DFT results

Q: What does PBEsol give for TaW (Cmmm)?
A: The lattice parameter a is 3.204 angstrom, the b-axis length is 4.563 angstrom, the c-axis length is 4.514 angstrom, the ρ is 18.36 g/cm^3, the average nearest-neighbor distance is 2.768 angstrom and the distance from tantalum to the closest atom in its first coordination shell is 2.768 angstrom.

Q: What does PBE give for MgZnO2 (Pmn21) (-0.8% biaxial strain in the (001) plane)?
A: The lattice parameter a is 3.276 angstrom, the b-axis length is 5.628 angstrom, the c-axis length is 5.283 angstrom, the ρ is 4.149 g/cm^3, the average nearest-neighbor distance is 1.983 angstrom and the distance from magnesium to the closest atom in its first coordination shell is 1.978 angstrom.

Task: estimate the LDA result for MoBC (P-6m2).
Answer: lattice parameter a 2.792 angstrom, c-axis length 3.658 angstrom, ρ 7.987 g/cm^3 and average nearest-neighbor distance 1.887 angstrom

Q: What does PBEsol give for YScAlN3 (Imm2) (at 8 GPa)?
A: The lattice parameter a is 3.106 angstrom, the b-axis length is 4.562 angstrom, the c-axis length is 9.331 angstrom, the ρ is 5.097 g/cm^3, the average nearest-neighbor distance is 2.129 angstrom and the distance from nitrogen to the closest atom in its first coordination shell is 2.056 angstrom.

Q: What does PBEsol give for Ca3La3Sn2 (Pmmm) (-4.5% biaxial strain in the (001) plane)?
A: The lattice parameter a is 4.685 angstrom, the b-axis length is 4.741 angstrom, the c-axis length is 10.39 angstrom, the ρ is 5.569 g/cm^3, the average nearest-neighbor distance is 3.333 angstrom and the distance from lanthanum to the closest atom in its first coordination shell is 3.333 angstrom.

Task: estimate the PBEsol result for RuCoSi4 (R-3m) (at 4.5 GPa).
Answer: lattice parameter a 3.712 angstrom, c-axis length 20.07 angstrom, ρ 5.665 g/cm^3, average nearest-neighbor distance 2.285 angstrom, distance from silicon to the closest atom in its first coordination shell 2.234 angstrom and maximum first-shell bond length around silicon 2.706 angstrom

Q: What does PBE+U give for CsCoNb2O7 (Pmc21)?
A: The lattice parameter a is 11.32 angstrom, the b-axis length is 5.244 angstrom and the c-axis length is 5.316 angstrom.

In the lab, SiC (P3m1) shows a = 3.08, c = 47.85 Å (19H). In the lab, SiC (6H, P63mc) shows a density of 3.21 g/cm³.
Task: estimate the PBEsol result for 19H-SiC.
Answer: lattice parameter a 3.080 angstrom, c-axis length 47.87 angstrom, ρ 3.216 g/cm^3, average nearest-neighbor distance 1.886 angstrom and shortest Si nearest-neighbor distance 1.885 angstrom